compound & symmetry & theory & remark & YAlO3–GaAlO3 mixing energy (R-3c endmembers as reference) [meV atom⁻¹] \\
\hline
YGaAl2O6 & R32, no. 155 & PBEsol & doubtful: the cell and its end members may not have kept one structure & 69.06 \\